[r2SCAN ΔSCF on r2SCAN+rVV10 geometries] bare Cu(111), surface Cu atom (bonded to 9 Cu, and to O of the adsorbate; 0.1 Å above the adsorbate-free surface's top heavy atom; one of 2 alike) beside the adsorbed product of the step OH* → O* + H* (earlier: OH is adsorbed alone), coverage 1.14 per nm² (remark: the product may have lower forms): EB(Cu 2p3/2) (EF = 0, calibrated to one experimental line) = 932.39 eV, XPS chemical shift of Cu 2p3/2 from the substrate component = -0.41 eV, initial-state contribution to the Cu 2p3/2 core-level shift relative to the substrate peak = -0.11 eV, final-state contribution to the Cu 2p3/2 core-level shift relative to the substrate peak = -0.30 eV